Calculated properties

We ran r²SCAN on a Ga atom (bonded to 4 O at 1.82 to 1.86 Å) in low-density a-InGaZnO<sub>4</sub> model with ρ = 4.75 g·cm⁻³ (pristine structure from quench run 2) (remark: such values missed their lab check; a learned potential made the glass) and found that its quadrupole interaction constant C_Q of the ⁷¹Ga nucleus is -16.3 MHz and its asymmetry parameter η of the electric field gradient tensor is 0.50.